With SevenNet-l3i5 (machine-learned potential), we obtain for ScSi2TaO8 in I-4m2 a lowest optical phonon at the zone centre (negative if imaginary) of 137.3 cm⁻¹.